formula & case & functional & remark & log10 of the rate constant of the reaction from the adsorbed state in s⁻¹ (250 °C) \\
\hline
a-Si₃N₄ with 4.3 NH₂/nm² and 4.3 NH/nm² & reaction NH2* + APTES → C9H22NO3Si* + NH3 (APTES = (3-aminopropyl)triethoxysilane), 1.16 nm² surface unit cell, gas-phase pressure of 10 Pa & transition-state theory on optB88-vdW//r²SCAN+rVV10 & r2SCAN+rVV10 missed its lab check on sticking probabilities; crowded by its periodic images; its edge-sharing tetrahedra may be unusually reactive; one patch of a glass that a learned potential made; the slab has a lower form; with estimated vibrations & -1.3 \\